| compound | space group | theory | result |
|---|---|---|---|
| monoclinic Nb2PtS5 | C2/m, monoclinic | DFT-r2SCAN | L* (CIELAB colour) 65; a* value -2; CIE 1976 b* coordinate -4; CIELAB chroma 4 |
| cubic Tl3SbSe3 | P2_13, cubic | r2SCAN+rVV10 | Se 4p electron count per atom (filled states) 4.5; occupied Se 4p band center relative to the valence band maximum -2.16 eV |